{"compound": "Pb4Sn3S6Se", "space_group": "Cm", "system": "+1% strain applied along the [010] axis", "method": "HSE06", "computed lowest direct bandgap [eV]": 0.461, "energy difference ΔE with respect to the unstrained lattice [meV/atom]": 0.459, "axial stress under uniaxial loading (tensile positive) [GPa]": 0.590}
{"compound": "barium gold phosphide (BaAu2P4)", "space_group": "Fddd", "system": "under an applied pressure of 6 GPa", "method": "HSE06", "computed lowest direct bandgap [eV]": 1.188}
{"compound": "C12H4F4I2O2", "space_group": "P-1", "method": "r²SCAN+D4", "computed lowest direct bandgap [eV]": 1.288}
{"compound": "Sb2TeO6", "space_group": "Aea2", "method": "DSH", "computed lowest direct bandgap [eV]": 2.079, "median optical transition energy E_med [eV]": 8.159}
{"compound": "K2CuAgHf2Se6", "space_group": "Amm2", "method": "GGA-PBEsol", "computed lowest direct bandgap [eV]": 0.307}
{"compound": "bismuthinite (bismuth sulfide)", "space_group": "Pnma", "lab value": "Bi2S3 (Pnma): smallest direct gap 1.7 eV (electrodeposited film)", "method": "HSE06+D3(BJ)", "computed lowest direct bandgap [eV]": 2.061}
{"compound": "Cs4Ag2PAs", "space_group": "Amm2", "method": "HSE06", "computed lowest direct bandgap [eV]": 1.653}
{"compound": "C2H6N10S2", "space_group": "P-1", "system": "(001) in-plane biaxial strain of +1%, no out-of-plane cell relaxation", "method": "PBE0-1/3", "computed lowest direct bandgap [eV]": 4.822}
{"compound": "CsKGe2Sb2", "space_group": "P3m1", "method": "HSE06", "computed lowest direct bandgap [eV]": 0.593, "median optical transition energy E_med [eV]": 3.315}
{"compound": "C6H5N3OS", "space_group": "P21", "system": "at 6 GPa", "method": "ωB97X", "computed lowest direct bandgap [eV]": 8.316}
{"compound": "thorium zirconium titanium oxide (ThZrTiO6)", "space_group": "Cm", "system": "-0.8% strain applied along the [100] axis", "method": "r²SCAN", "computed lowest direct bandgap [eV]": 3.793}
{"compound": "P4SO7", "space_group": "P-1", "method": "r²SCAN+D3(BJ)", "computed lowest direct bandgap [eV]": 4.487}
{"compound": "strontium bismuth oxide (SrBi2O6)", "space_group": "P-31m", "system": "under an applied pressure of 5 GPa", "method": "DD-RSH-CAM", "computed lowest direct bandgap [eV]": 4.316}
{"compound": "CuInSnTeSe3", "space_group": "P1", "system": "+1.2% strain applied along the [010] axis", "method": "r²SCAN", "computed lowest direct bandgap [eV]": 0.569}
{"compound": "PbZn6Te7", "space_group": "R3m", "system": "on the lattice of CdZn6Te7", "method": "HSE06", "computed lowest direct bandgap [eV]": 1.752}
{"compound": "BrI", "space_group": "Cmcm", "method": "HSE06+D3", "computed lowest direct bandgap [eV]": 2.559, "hole effective mass (harmonic mean over directions) [m_e]": 1.446}